According to LAK, Si-site Ru (RuSi) in pyrite-type N2Si (25% Ru doping) (remark: doubtful: the moment doesn't fit the electron count, so bands are partly filled on this k-mesh) has a net spin moment of the cell of 1.888 μB and a largest spin moment on one atom of 1.426 μB.
At the PBEsol level, Ta-site Sb (SbTa) in L12 Co3Ta (25% Sb doping) shows a density of states within about 0.4 eV of the Fermi level of 1.179 states/eV per atom.
According to PBEsol, Ag2Al (P21/m) has an energy of formation of -0.11 eV per atom.
According to PBEsol, the (100) surface plane of F4Ir (Fdd2) (14.0-Å-thick slab) (remark: doubtful) has a largest spin moment on one atom of 1.324 μB.
At the MACE-MPA-0 (machine-learned potential) level, CInTiV (P63mc) shows a bulk modulus of 155 GPa.
According to HSE06, the (100) surface plane of CoMoP (Pnma) (8.6-Å-thick slab) has a density of states within about 0.2 eV of the Fermi level of 0.467 states/eV per atom.
According to SCAN+rVV10, AlMg2Pt4Si3 (P-4m2) has a density of states within about 0.4 eV of the Fermi level of 0.383 states/eV per atom.
At the HSE06 level, Se substituting for Cd in Cd2SnO4 (Pbam) (1 in 8) shows a calculated widest gap near the Fermi level of 1.458 eV and a calculated gap between filled and empty levels of 0.629 eV.
According to PBEsol, ClO2SbSn (Cmcm) has a density of 5.839 g/cm³, a mean distance to the nearest neighbour of 2.384 Å, a lattice constant a of 5.469 Å, a lattice constant b of 11.85 Å, a lattice constant c of 5.403 Å and a mean distance from Sn to its 4 nearest neighbours of 2.384 Å.
At the r2SCAN level, the (100) surface plane of Al4Ni3Ti (I4/mmm) (5.8-Å-thick slab) shows a work function of 4.53 eV.
At the DD-PBE0 level, As substituting for Se (site 3 of 7) in In2Ga6Se7S (P3m1) (1 in 21) (remark: doubtful) shows a net spin moment of the cell of 1 μB.
At the TM level, a neutral Al vacancy (VAl) in Al2GaZr (P4/mmm) (32-site supercell) shows a density of states within about 0.4 eV of the Fermi level of 0.394 states/eV per atom.
According to r2SCAN, AgCa2P2Pd (Amm2) has a density of states within about 0.4 eV of the Fermi level of 0.279 states/eV per atom.
At the PBEsol level, CsF6Os (R-3m) shows a volume of 18.6 Å³ per atom.
At the r2SCAN+SOC level, AlCuTiW5 (Pmm2) shows a density of states within about 0.4 eV of the Fermi level of 0.830 states/eV per atom.
According to HSE06, the (110) surface plane of FeNi5 (P4/mmm) (3.5-Å-thick slab) has a density of states within about 0.2 eV of the Fermi level of 0.185 states/eV per atom, a spin polarisation near the Fermi level of 17.77 % and a largest spin moment on one atom of 3.375 μB.
According to PBEsol, the (110) surface plane of Ga3MnNi2 (P4/mmm) (5.8-Å-thick slab) has a work function of 4.76 eV.
According to BEEF-vdW, Fe2MnNi2Pd (P4/mmm) has a density of states within about 0.2 eV of the Fermi level of 0.775 states/eV per atom, a spin polarisation near the Fermi level of -60.86 % and a largest spin moment on one atom of 3.422 μB.
At the r2SCAN+rVV10 level, the (010) surface of FePdSb4 (P21/c) (12.7 Å film) (remark: doubtful: the cells may differ in a second way, such as a distortion that only some of them made, so their differences needn't come from the stated change) shows a density of states within about 0.2 eV of the Fermi level of 0.390 states/eV per atom.
At the PBEsol level, Pt-site Ir (IrPt) in 1T-PtS2 (sublattice concentration 1/9) shows a calculated widest gap near the Fermi level of 0.358 eV and a calculated gap between filled and empty levels of 0.000 eV. Measurements on undoped PtS2 (P-3m1) find a band gap of 0.95 eV.
According to r2SCAN, HfTiS2 (Imm2) has a density of 7.503 g/cm³, a mean distance to the nearest neighbour of 2.534 Å, a mean distance from Ti to its 6 nearest neighbours of 2.543 Å and a mean distance from Hf to its 6 nearest neighbours of 2.550 Å.
According to PBEsol, CN2Nb3 (P21) (remark: doubtful: it relaxed to a cell whose proportions differ from the given one's by over 8%) has a calculated band gap of 0.00 eV.
According to r2SCAN, a neutral Sb-on-S antisite in La4SbSe2S (Imma) (32-atom cell) has a mean outward shift of the defect site's first shell of neighbours of 0.130 Å and a largest shift of a host atom of 0.144 Å.
According to HSEsol, Hf substituting for Y in a sheet of YI3 (1 in 8) has an ionization potential of 4.57 eV.